Ga2S3 (monolayer, structure type α-In2Se3), relaxed from a polar start, fourfold metal below and sixfold above / r²SCAN+rVV10 (remark: not checked against measurements) / shortest Ga-S distance (Ga with 4 neighbors) 2.19 Å / longest Ga-S distance (Ga with 4 neighbors) 2.32 Å / shortest Ga-S distance (Ga with 6 neighbors) 2.36 Å / longest Ga-S distance (Ga with 6 neighbors) 2.59 Å